VAlC₂ (R3m), Al-site Pb (Pb_Al), substituted fraction x = 1/7 / revPBE (remark: doubtful: it includes the strain energy of another functional's geometry) / energy of substitution 3.39 eV
SnGeSeTe (R3m), Te-site I (I_Te), substituted fraction x = 1/7 / optB88-vdW (remark: doubtful: it relaxed to a cell whose proportions differ from the given one's by over 8%) / energy of substitution 0.11 eV
Zn₃CdSO₃ (Pm), Cd-site Ag (Ag_Cd), (001) biaxial strain ε_∥ = +1.5% (ordered-cell indexing), 1 of 4 sublattice sites / DFT-PBE (remark: doubtful: it includes the strain energy of another functional's geometry) / energy of substitution 2.28 eV
CsO (Immm), S substituting for O, 1 in 16 / DFT-PBEsol / energy of substitution 0.08 eV
Zn₅MgO₆ (P3m1), Zn-site Ga (Ga_Zn) (site 2 of 5), substituted fraction x = 1/15 / DFT (LDA) (remark: doubtful: it includes the strain energy of another functional's geometry) / energy of substitution -0.09 eV
Zn₂SSe (P6₃mc), S-site Cl (Cl_S), substituted fraction x = 1/8 / PBEsol+D3(BJ) (remark: doubtful: it includes the strain energy of another functional's geometry) / energy of substitution 2.09 eV
demicheleite-(I) (BiSI), Bi-site Pb (Pb_Bi), substituted fraction x = 1/8 / r²SCAN+rVV10 (remark: doubtful: it includes the strain energy of another functional's geometry) / energy of substitution 0.71 eV
Pb₂SnSe₂Te (C2/m), Sn-site Ga (Ga_Sn), substituted fraction x = 1/5 / DFT (LDA) (remark: doubtful) / energy of substitution 0.12 eV
Si₂GeN₄ (P2₁/m), N-site O (O_N) (site 3 of 4), substituted fraction x = 1/16 / DFT (r2SCAN) (remark: doubtful: it includes the strain energy of another functional's geometry) / energy of substitution 0.24 eV
In4GaAs5 (R3m), P substituting for As (site 3 of 5), 1 in 20 / PBE+D3(BJ) (remark: doubtful: it includes the strain energy of another functional's geometry) / energy of substitution 0.10 eV
FeCoO4, V substituting for Fe in a sheet, 1 in 6 / DFT (LDA) / energy of substitution -3.55 eV
HfZrO₄ (P4̄m2), Hf-site Sc (Sc_Hf), substituted fraction x = 1/4 / SevenNet-l3i5+D3(BJ) (machine-learned potential) / energy of substitution 2.61 eV
D022 Al₃Nb, Nb-site vanadium, substituted fraction x = 1/9 / DFT-PBEsol / energy of substitution 0.68 eV
InAlNSb (R3m), Ge substituting for Sb, 1 in 7 / PET-MAD-S 1.6 (machine-learned potential) / energy of substitution 0.20 eV
Ge₂STe (Cm), Ge-site C (C_Ge) (site 4 of 4), substituted fraction x = 1/16 / DFT-PBE (remark: doubtful: it includes the strain energy of another functional's geometry) / energy of substitution 4.21 eV
Zr₃HfC₃N (R3m), Hf-site Na (Na_Hf), substituted fraction x = 1/4 / PET-OMat-S (machine-learned potential) / energy of substitution 4.92 eV